Li8TeSe3O16 (P2, #3) by DFT-LDA -> calculated gap between filled and empty levels 2.314 eV
In2BaS2Se2 (Cccm, #66), As dopant on a S site, 1/8 substitution by HSE03 -> calculated gap between filled and empty levels 1.134 eV, net spin moment of the cell 1 μB, largest spin moment on one atom 0.484 μB
KICl2 (C2/c), neutral Cl vacancy, 32-atom cell by hybrid DFT (HSE06) -> calculated gap between filled and empty levels 1.984 eV, net spin moment of the cell 1 μB, largest spin moment on one atom 0.429 μB
ordered Ge0.4375Si0.5625 (Cm, #8), neutral Si vacancy (site 3 of 9), cell size N_atoms = 48 by DFT (PBEsol) -> calculated gap between filled and empty levels 0.000 eV
Ga6P2As3Sb (Pmm2, #25), neutral As vacancy (site 2 of 2), cell size N_atoms = 24 by DFT (PBEsol) -> calculated gap between filled and empty levels 0.000 eV
Al3B5N5P3 (Cm, #8), neutral B vacancy (site 1 of 5), cell size N_atoms = 32 by DD-PBE0 -> calculated gap between filled and empty levels 0.000 eV
BaCaAu2Sb2 (P-3m1), neutral Au vacancy, 24-atom cell by rMS-RPBEl -> calculated gap between filled and empty levels 0.000 eV
Cd2SnO4 (Pbam), Si substituting for O (5-fold site), 1 in 16 by DFT (r2SCAN) (remark: doubtful: the moment doesn't fit the electron count, so bands are partly filled on this k-mesh) -> calculated gap between filled and empty levels 0.000 eV
GeAs2Te4 (R-3m, #166) by rev-vdW-DF2 -> calculated gap between filled and empty levels 0.183 eV
β-plumbic oxide (P42/mnm, #136), S dopant on an O site, 1/16 substitution by SCAN+rVV10 -> calculated gap between filled and empty levels 0.175 eV
InSbSe2 (R-3m, #166), As dopant on a Se site, 1/14 substitution by hybrid DFT (HSE06) -> calculated gap between filled and empty levels 0.000 eV
barium yttrium oxide (Cmcm, #63), neutral Y vacancy, cell size N_atoms = 28 by sX-LDA -> calculated gap between filled and empty levels 1.772 eV, net spin moment of the cell 3 μB, largest spin moment on one atom 0.836 μB
PbLaCsF6 (P3, #143), neutral interstitial La, cell size N_atoms = 27 by hybrid DFT (HSE06) (remark: doubtful) -> calculated gap between filled and empty levels 0.000 eV, net spin moment of the cell 0.000 μB, largest spin moment on one atom 0.000 μB
La2MgSiO6 (I4/m, #87), Au dopant on a Mg site, 1/4 substitution by hybrid DFT (HSE06) -> calculated gap between filled and empty levels 2.342 eV, net spin moment of the cell 1 μB, largest spin moment on one atom 0.561 μB
Ge7S2Se3Te2 (Cm), neutral F interstitial, 42-atom cell by GAM -> calculated gap between filled and empty levels 0.000 eV
SrAl4O7 (C2/c), V substituting for Sr, 1 in 4 by DFT (PBEsol) -> calculated gap between filled and empty levels 0.574 eV
CsRbAu2 (Fm-3m), Sr substituting for Cs, 1 in 8 by DFT (PBEsol) -> calculated gap between filled and empty levels 0.000 eV
SnGeSi10 (P3m1) by DFT (r2SCAN) -> calculated gap between filled and empty levels 0.102 eV
ZnHg5S6 (P3m1, #156) by AM05 -> calculated gap between filled and empty levels 0.000 eV
ZnHgMgS3 (C2, #5), Sb dopant on a Hg site, 1/5 substitution by MN15 -> calculated gap between filled and empty levels 2.512 eV, net spin moment of the cell 1 μB, largest spin moment on one atom 0.502 μB
V3TiO8 (Pm, #6), Cr dopant on a vanadium site (site 1 of 3), 1/6 substitution by r2SCAN0 -> calculated gap between filled and empty levels 3.786 eV, net spin moment of the cell 7 μB, largest spin moment on one atom 2.489 μB
Cu2CdGeSe4 (Pmn21), Br substituting for Se (site 3 of 3), 1 in 16 by PBE0 -> calculated gap between filled and empty levels 0.919 eV, net spin moment of the cell 1 μB, largest spin moment on one atom 0.207 μB
NbVO5 (Pnma), Cd substituting for V, 1 in 4 by r2SCAN0 -> calculated gap between filled and empty levels 2.650 eV, net spin moment of the cell 3 μB, largest spin moment on one atom 1.149 μB
Ga3PAsSb (Pmn21, #31), neutral As-on-P antisite, cell size N_atoms = 24 by DFT (PBEsol) -> calculated gap between filled and empty levels 0.054 eV
aluminium antimonide (Pa-3, #205) by DFT-LDA -> calculated gap between filled and empty levels 0.000 eV
ramsdellite titanium(IV) oxide, Zn dopant on a Ti site, 1/8 substitution by DFT (r2SCAN) -> calculated gap between filled and empty levels 0.409 eV
Zn2Hg3Cd2Te7 (P1, #1) by optB88-vdW -> calculated gap between filled and empty levels 0.000 eV
Ga5In2P6As (P1, #1), neutral Ga vacancy (site 1 of 5), cell size N_atoms = 42 by SCAN+rVV10 -> calculated gap between filled and empty levels 0.000 eV
chalcopyrite zinc silicon diphosphide, Ru dopant on a Zn site, 6.25% Ru substitution by DD-RSH-CAM -> calculated gap between filled and empty levels 0.999 eV, net spin moment of the cell 2 μB, largest spin moment on one atom 1.114 μB
RbNaPb2As2 (P3m1), Bi substituting for Pb (site 2 of 2), 1 in 8 by hybrid DFT (HSE06) -> calculated gap between filled and empty levels 0.000 eV
Pt3TiS8 (P-3m1, #164) by optB88-vdW -> calculated gap between filled and empty levels 0.113 eV
InGaS3 (P61), Nb substituting for In, 1 in 6 by MS-PBEl -> calculated gap between filled and empty levels 0.690 eV